Q: What does DFT (r2SCAN) give for KBaGeNbO6 [F-43m, cubic]?
A: The volume is 12.2 Å^3/atom.